{"compound": "IrRuGeSi", "space_group": "No. 31", "method": "r²SCAN", "mean density of states in a window of roughly ±0.2 eV centred on EF [states/eV per atom]": 0.255}